Computed values

[r²SCAN+rVV10] Ni5SbTe2 [I4/mmm]: formation enthalpy = -0.2 eV per atom
[r2SCAN] ScBiO3 [R-3, #148]: formation enthalpy = -2.5 eV per atom
[PET-OMAD-S (machine-learned potential)] AgAu2In [P4/mmm, #123] (remark: doubtful: it relaxed to a cell whose proportions differ from the given one's by over 8%): formation enthalpy = -0.1 eV per atom
[r²SCAN+rVV10+SOC] MgPb2Sn2Se5 [Imm2, #44]: formation enthalpy = -0.7 eV per atom
[N12] SrPbTi2O6 [Pmm2, #25]: formation enthalpy = -2.7 eV per atom
[MS-PBEl] zinc fluorotitanate [Fm-3m, #225]: formation enthalpy = -2.9 eV per atom
[PBEsol] NbCo2Zn [Fm-3m, #225]: formation enthalpy = -0.2 eV per atom
[PBEsol+D3(BJ)] BaCaZn2Ga2 [P-3m1, #164]: formation enthalpy = -0.4 eV per atom